First-principles data

## GaAl4As3Sb2 (Cm), neutral Al interstitial, 30-atom cell
GGA-PBE results
computed gap between filled and empty levels: 0.000 eV

## TiAsCl (P3m1), S substituting for Cl, under -1% of biaxial strain in the (0001) plane, 25% S
r²SCAN results
computed gap between filled and empty levels: 0.000 eV

## WMoS4, Ga-on-W substitution in a sheet, 25% Ga
HSE results
computed gap between filled and empty levels: 0.652 eV
largest spin moment on one atom: 0.455 μB

## Mo4S7Se (P3m1), neutral H interstitial, 48-atom cell
PBE+D3(BJ) results
computed gap between filled and empty levels: 0.000 eV

## alpha-copper indium diselenide
r²SCAN results
computed gap between filled and empty levels: 0.030 eV

## silver bismuth disulfide (R-3m), neutral Ag interstitial, 28-atom cell
LDA results
computed gap between filled and empty levels: 0.000 eV

## GeSi3 (Cm), B substituting for Si (site 2 of 9), 11.1% B
rev-vdW-DF2 results
computed gap between filled and empty levels: 0.000 eV

## WMoS3Te (P3m1), P-on-S substitution (site 1 of 3), 1 in 12
LDA results
computed gap between filled and empty levels: 0.000 eV

## RuNiSi2 (Pmn21), neutral Ru vacancy, 32-atom cell
GGA-PBE results
computed gap between filled and empty levels: 0.000 eV

## Mo2S3Te (P3m1), neutral Mo on the Te site, 24-atom cell
HSE03 results
computed gap between filled and empty levels: 0.000 eV
net spin moment of the cell: 2 μB
largest spin moment on one atom: 2.008 μB

## zinc-blende CdSe (F-43m), In substituting for Cd, 1 in 16
HSE06+D3(BJ) results
computed gap between filled and empty levels: 0.000 eV
largest spin moment on one atom: 0.066 μB

## Ge4Si3 (Cm), In-on-Ge substitution (site 4 of 8), 1 in 24
rVV10 results
computed gap between filled and empty levels: 0.000 eV